Simulation summary

1. CMo2 (space group P-3m1): DFT-HSE06 (remark: doubtful: it includes the strain energy of another functional's geometry) E_f -0.07 eV/atom; vs experiment: CMo2 (phase not stated): formation enthalpy -10.9 kcal/mol (298 K)
2. CrVMoTaC2 (space group Pm), SL with (m, n) = (1, 1): OFR2 (remark: doubtful: it includes the strain energy of another functional's geometry) E_f -0.35 eV/atom
3. CdAgCuAuSc4 (space group R-3m), SL with (m, n) = (2, 2): r²SCAN+D3(BJ) E_f -0.45 eV/atom
4. Al2NiCoTi (space group Pm), SL with (m, n) = (1, 1): DFT-r2SCAN (remark: doubtful: it includes the strain energy of another functional's geometry) E_f -0.19 eV/atom
5. Zr2HfTiSi4 (space group Pm), 1 + 1 superlattice: rev-vdW-DF2 (remark: doubtful: it includes the strain energy of another functional's geometry) E_f -0.85 eV/atom
6. Al2Ir (space group Fm-3m): MS2 (remark: doubtful: it includes the strain energy of another functional's geometry) E_f -0.61 eV/atom
7. KSbSTe (space group P2_1/m): DFT-HSE06 (remark: doubtful: it includes the strain energy of another functional's geometry) E_f -0.60 eV/atom
8. W2TiTa (space group P4/mmm), SL with (m, n) = (1, 1): r²SCAN+SOC E_f 0.03 eV/atom
9. AgSbTe (space group Pnma): LAK (remark: doubtful: it includes the strain energy of another functional's geometry) E_f -0.10 eV/atom
10. Rh2Ca2SiGeN2 (space group P2_1/m), SL with (m, n) = (2, 2): DFT-PBEsol E_f -0.95 eV/atom
11. Co2Ir4FeMn (space group Pmmm), SL with (m, n) = (1, 1): r²SCAN+rVV10 (remark: doubtful) E_f -0.05 eV/atom
12. Cd2TeSSe4 (space group C2/m), SL with (m, n) = (1, 1): DFT-PBEsol E_f -0.14 eV/atom
13. InNbO4 (space group P21212): DFT-r2SCAN E_f -2.42 eV/atom
14. Rh2IrCoMo2Ta2 (space group Pmmm), SL with (m, n) = (1, 1): PET-OMat-S (machine-learned potential) E_f -0.29 eV/atom
15. ZrScCu4Ag6 (space group Pmm2), 1 + 1 superlattice: MACE-MPA-0 (machine-learned potential) E_f -0.05 eV/atom
16. Co2Ni2In2BiSb (space group Pm), 2 + 2 superlattice: vdW-DF-C09 E_f 0.10 eV/atom